Calculated properties

formula & space group & system & functional & remark & result \\
\hline
hexagonal CaNi2Si(10-10) & P6_3/mmc, hexagonal & 10.3 Å thick & LDA & - & DOS near E_F (about ±0.2 eV) 0.554 states/eV per atom \\
orthorhombic Y2AlSi2(100) & Immm, orthorhombic & 6.1 Å thick & PBEsol & doubtful & DOS near E_F (about ±0.2 eV) 0.707 states/eV per atom \\
cubic molybdenum ditelluride(001) & Pa-3, cubic & 10.1 Å thick & PBE & doubtful: the cells may differ in a second way, such as a distortion that only some of them made, so their differences needn't come from the stated change & DOS near E_F (about ±0.2 eV) 0.560 states/eV per atom; spin polarization near the Fermi level -15.69 %; maximum spin magnetic moment on a single atom 1.042 Bohr magnetons \\
orthorhombic Pd2InAs & Pmn2_1, orthorhombic & - & WC & - & DOS near E_F (about ±0.2 eV) 0.276 states/eV per atom \\